Simulation summary

| Compound | Theory | Formation energy [eV per atom] | experiment |
|---|---|---|---|
| C-type Sc2O3 | B3LYP | -3.93 | formation enthalpy = -1906.7 kJ/mol (298 K) |